Q: What does TASK give for a near-interface V_O–H complex for SiO2 on strain-relaxed Si0.5Ge0.5(001) (0.0 Å from interface 1 on the amorphous SiO2 side) (remark: one site in one model; the same calculation in HSE06 missed its lab check)?
A: The ε(+1/-1) − E_VBM, Si0.5Ge0.5 is 0.15 eV.